HfIr2Ga (space group Fmmm, orthorhombic) was studied in PBEsol, where its theoretical band gap Eg equals 0.00 eV.

Within r2SCAN+D3(BJ)-ATM, the (010) surface of Ca2ZrO4 (space group Pbam) (9.8 Å film) is found to have a theoretical band gap Eg of 4.01 eV.